{"formula": "c-silicon", "case": "C at an interstitial site next to substitutional S, charge +1, Cs symmetry, atom: the defect's C, with 1 S and 2 Si as neighbours", "xc": "DFT-r2SCAN", "on-site force constant (stiffest axis, with all other atoms held) [eV/Å²]": 26.1, "on-site force constant (middle axis, with all other atoms held) [eV/Å²]": 22.2, "on-site force constant (softest axis, with all other atoms held) [eV/Å²]": 4.85}
{"formula": "carbon", "sg": "Fd3̄m", "case": "substitutional N next to substitutional N, charge 0, D3d symmetry, atom: the other of the defect's two N, with 3 C as neighbours", "xc": "DFT-r2SCAN", "on-site force constant (stiffest axis, with all other atoms held) [eV/Å²]": 52.4, "on-site force constant (middle axis, with all other atoms held) [eV/Å²]": 51.2, "on-site force constant (softest axis, with all other atoms held) [eV/Å²]": 29.7}
{"formula": "bixbyite indium(III) oxide", "sg": "Ia3̄", "case": "Ga replacing In next to C replacing O, charge +2, C1 symmetry, atom: the defect's C, with 2 O and 1 Ga as neighbours", "xc": "DFT-r2SCAN", "on-site force constant (stiffest axis, with all other atoms held) [eV/Å²]": 63.4, "on-site force constant (middle axis, with all other atoms held) [eV/Å²]": 59.5, "on-site force constant (softest axis, with all other atoms held) [eV/Å²]": 8.92}
{"formula": "zinc-blende SiGe", "sg": "F-43m", "case": "B on Si's site next to a vacancy of Si, an ordered alloy, charge 0, Cs symmetry, atom: the defect's B, with 4 Ge as neighbours", "xc": "DFT-r2SCAN", "remark": "the cell may be too small; may depend on the cell's size and k-points", "on-site force constant (stiffest axis, with all other atoms held) [eV/Å²]": 12.2, "on-site force constant (middle axis, with all other atoms held) [eV/Å²]": 11.6, "on-site force constant (softest axis, with all other atoms held) [eV/Å²]": 8.87}
{"formula": "4H-silicon carbide", "case": "O replacing C next to O replacing C, 4H polytype, charge -1, C1 symmetry, atom: the defect's O with the longer distance to its nearest Si, with 3 Si as neighbours", "xc": "DFT-r2SCAN", "on-site force constant (stiffest axis, with all other atoms held) [eV/Å²]": 24.3, "on-site force constant (middle axis, with all other atoms held) [eV/Å²]": 15.2, "on-site force constant (softest axis, with all other atoms held) [eV/Å²]": 8.81}
{"formula": "wurtzite gallium nitride", "sg": "P6₃mc", "case": "F at an interstitial site next to P replacing N, charge +1, Cs symmetry, atom: the defect's P, with 1 F and 3 Ga as neighbours", "xc": "DFT-r2SCAN", "on-site force constant (stiffest axis, with all other atoms held) [eV/Å²]": 27.6, "on-site force constant (middle axis, with all other atoms held) [eV/Å²]": 21.3, "on-site force constant (softest axis, with all other atoms held) [eV/Å²]": 17.5}
{"formula": "hexagonal lanthana", "case": "H at an interstitial site next to Si replacing La, charge 0, Cs symmetry, atom: the defect's H, with 5 La and 7 O as neighbours", "xc": "DFT-r2SCAN", "on-site force constant (stiffest axis, with all other atoms held) [eV/Å²]": 4.43, "on-site force constant (middle axis, with all other atoms held) [eV/Å²]": 2.93, "on-site force constant (softest axis, with all other atoms held) [eV/Å²]": 2.19, "harmonic zero-point energy with H less that with D [meV]": 49}
{"formula": "magnesium oxide", "sg": "Fm3̄m", "case": "F replacing O next to B replacing Mg, charge -1, C1 but nearly Cs symmetry, atom: the defect's F, with 4 Mg as neighbours", "xc": "DFT-r2SCAN", "on-site force constant (stiffest axis, with all other atoms held) [eV/Å²]": 15.6, "on-site force constant (middle axis, with all other atoms held) [eV/Å²]": 10.4, "on-site force constant (softest axis, with all other atoms held) [eV/Å²]": 4.13}
{"formula": "zinc-blende GaAs", "sg": "F-43m", "case": "As on Ga's site next to Si on Ga's site, charge +1, Cs symmetry, atom: the defect's Si, with 4 As as neighbours", "xc": "DFT-r2SCAN", "remark": "the cell may be too small", "on-site force constant (stiffest axis, with all other atoms held) [eV/Å²]": 12.6, "on-site force constant (middle axis, with all other atoms held) [eV/Å²]": 12.1, "on-site force constant (softest axis, with all other atoms held) [eV/Å²]": 11.6}
{"formula": "monoclinic hafnia", "sg": "P2₁/c", "case": "S replacing O next to N replacing O, charge +1, at a 3-fold site of O, C1 symmetry, atom: the defect's S, with 1 N, 3 Hf and 6 O as neighbours", "xc": "DFT-r2SCAN", "on-site force constant (stiffest axis, with all other atoms held) [eV/Å²]": 29.3, "on-site force constant (middle axis, with all other atoms held) [eV/Å²]": 14.2, "on-site force constant (softest axis, with all other atoms held) [eV/Å²]": 10.9}
{"formula": "wurtzite aluminum nitride", "case": "Ti replacing Al next to Si replacing Al, charge -1, C1 symmetry, atom: the defect's Si, with 4 N as neighbours", "xc": "DFT-r2SCAN", "on-site force constant (stiffest axis, with all other atoms held) [eV/Å²]": 40.8, "on-site force constant (middle axis, with all other atoms held) [eV/Å²]": 29.4, "on-site force constant (softest axis, with all other atoms held) [eV/Å²]": 28.2}
{"formula": "cubic calcium fluoride", "case": "Y replacing Ca next to O replacing F, charge +1, Cs symmetry, atom: the defect's O, with 1 Y, 3 Ca and 6 F as neighbours", "xc": "DFT-r2SCAN", "on-site force constant (stiffest axis, with all other atoms held) [eV/Å²]": 8.26, "on-site force constant (middle axis, with all other atoms held) [eV/Å²]": 5.43, "on-site force constant (softest axis, with all other atoms held) [eV/Å²]": 3.95}
{"formula": "ZB indium phosphide", "case": "Si replacing In next to C replacing P, charge 0, C3v symmetry, atom: the defect's Si, with 1 C and 3 P as neighbours", "xc": "DFT-r2SCAN", "remark": "further local modes may be missing", "on-site force constant (stiffest axis, with all other atoms held) [eV/Å²]": 15.9, "on-site force constant (middle axis, with all other atoms held) [eV/Å²]": 10.4, "on-site force constant (softest axis, with all other atoms held) [eV/Å²]": 10.4}